DFT results

SrSiF6·2H2O in C2/m, no. 12 was studied in DFT-HSE06, where its calculated minimum direct band gap equals 8.11 eV.

Within DFT-HSE06, Mg2NbN3 in Cmcm is found to have a calculated band gap of 1.18 eV.